First-principles data

Measurements on Bi (phase not stated) find a mean surface energy of 0.55 J/m² (523 K, approximate value).
Task: estimate the DFT-PBE result for the (10-11) face of rhombohedral Bi (R-3m) (thickness t = 18.9 Å).
Answer: specific surface energy 0.32 J m⁻²